Simulation summary

## clean C54 TiSi2(001) surface, Ru atom (bonded to 4 C, and to 2 Si and 2 Ti of the surface) of intact adsorbed RuCp2, coverage 0.64 × 10¹⁴ cm⁻²
PBEsol ΔSCF on r2SCAN+rVV10 geometries results
remark: not checked against measurements; the thin slab distorts; the surface is metastable, as it has a lower form; partly dissociated, with a bond stretched by over 18%; a bond of the surface opens; less sure for a transition metal in a compound
core-level Ru 3d5/2 binding-energy shift (relative to Ru bonded to 10 C in gaseous RuCp2, after adding the adsorbate-free surface's work function): -2.67 eV

## bare Mo(110), Ru atom (bonded to 5 C, and to 4 Mo of the surface) of intact adsorbed (benzene)(1,3-cyclohexadiene)ruthenium, coverage 0.89 per nm²
PBEsol ΔSCF on r2SCAN+rVV10 geometries results
remark: not checked against measurements; partly dissociated, with a bond stretched by over 18%; less sure for a transition metal in a compound
core-level Ru 3d5/2 binding-energy shift (relative to Ru bonded to 10 C in gaseous Ru(C6H6)(chd), after adding the adsorbate-free surface's work function): -0.99 eV

## bare β-Si3N4(10-10), Ru atom (bonded to 10 C, and to Si of the surface) of intact adsorbed RuCp2, coverage 0.76 per nm²
HSE06 ΔSCF on r2SCAN+rVV10 geometries results
remark: not checked against measurements; less sure, as electrons probably drifted into a level that the hole pulls down; less sure for a transition metal in a compound
core-level Ru 3d5/2 binding-energy shift (relative to Ru bonded to 10 C in gaseous RuCp2): 2.22 eV

## Si(100)-(2×1), with one NH2 and one H on each dimer, and every NH2 on the same side of the row, Ru atom (in O2Ru; bonded to 2 O, and to 3 Si of the surface) of reacted RuO4 (split into ORu (on Si) and 3 × O (on Si)), coverage 0.85 per nm²
HSE06 ΔSCF on r2SCAN+rVV10 geometries results
remark: not checked against measurements; other products may be lower; less sure, as electrons probably drifted into a level that the hole pulls down; less sure for a transition metal in a compound
shift in Ru 3d5/2 core ionisation energy relative to ruthenium attached to 4 O in RuO4 gas: -12.51 eV

## Ta(110) (clean surface), Ru atom (in ORu; bonded to O, and to 2 Ta of the surface) of reacted RuO4 (split into ORu (on Ta) and 3 × O (on Ta)), coverage 0.81 × 10¹⁴ cm⁻²
RPBE ΔSCF on r2SCAN+rVV10 geometries results
remark: not checked against measurements; other products may be lower; less sure for a transition metal in a compound
Ru 3d5/2 BE shift from Ru with 4 bonded O neighbors in RuO4 vapor (WF of the adsorbate-free surface added): -11.20 eV